Calculated properties

formula	space group	system	method	remark	CBM depth below vacuum [eV]
SbVO4	P21/c	(001) surface, 5.2 Å film	WC	not the ground state	4.7